formula & method & result \\
\hline
LaZn(100) [Pm-3m] with a LaSe(100) [Fm-3m] overlayer & r²SCAN+rVV10 & work of separation 1.42 J/m2; minimum interfacial distance 2.63 Å; Φ(film) − Φ(substrate) -1.68 eV \\
Imma MgB7(001) on P-3m1 TiS2(0001) & r²SCAN+rVV10 & work of separation 1.43 J/m2; minimum interfacial distance 1.85 Å; interface dipole Δ -1.92 eV \\
Ag2SO4(111) [Fddd] with a GeO2(100) [P4_2/mnm] overlayer & r²SCAN+rVV10 & work of separation 0.36 J/m2; minimum interfacial distance 2.42 Å; interface dipole Δ 0.25 eV \\
La2SiO5(010) [P2_1/c] with a NaI(100) [Fm-3m] overlayer & r²SCAN+rVV10 & work of separation 0.67 J/m2; minimum interfacial distance 2.28 Å; interface dipole Δ 0.99 eV \\